First-principles data

crystal, space group, case, method, remark, γ_surf [J m-2]
Sr2MgSn, Fm-3m, "(1 1 0) face, 11.3 Å film", r2SCAN+D3(BJ)-ATM, -, 0.6
AuPd2InSn2, P-3m1, "(10-10) surface, 4.0 Å film", PET-OMat-S (machine-learned potential), -, 0.5
CsPdBr3, C2/m, "(0 1 0) face, 21.4 Å film", PET-OMat-S (machine-learned potential), -, 0.0
WPt5Zn4, P4/mmm, "(1 0 1) face, 5.5 Å film", PBEsol, -, 1.8
BaSrSbI, R3m, "(11-20) face, 9.8 Å film", PBEsol, -, 0.5
YSc2Pd4Zn, R-3m, "(11-20) face, 9.1 Å film", PBEsol, -, 1.3
HfIrGe, P6_3mc, "(11-20) face, 10.6 Å film", HSE06, doubtful: it includes the strain energy of another functional's geometry, 1.5
Ag8Al, I4/mmm, "(0 0 1) face, 6.1 Å film", SG4, doubtful: it includes the strain energy of another functional's geometry, 1.2
WVO4, I4_1md, "(1 1 0) face, 9.4 Å film", OFR2, doubtful: it includes the strain energy of another functional's geometry, 1.3
Rb2LiTiCl6, P-3m1, "(10-10) surface, 6.0 Å film", MACE-MPA-0 (machine-learned potential), -, 0.1
pyrite-type SiN2, -, "(0 0 1) face, 6.7 Å film", PBEsol, -, 2.6
Sc2ZnAl2, P4/mbm, "(100) surface, 9.8 Å film", SG4, doubtful: it includes the strain energy of another functional's geometry, 1.7